Simulation summary

- Ta2VC2 (C2/m): r2SCAN nearest-neighbour V–C distance 1.99 Å, nearest-neighbour Ta–C distance 2.13 Å